Calculated properties

## SbSc3S4Te2 (Cm, no. 8)
GGA-PBEsol results
remark: doubtful
hole mass (harmonic mean over directions): 0.849 m_e

## K4CuAgSbBi (Cm, no. 8), +1.5% uniaxial deformation along [001]
EV93 results
hole mass (harmonic mean over directions): 1.531 m_e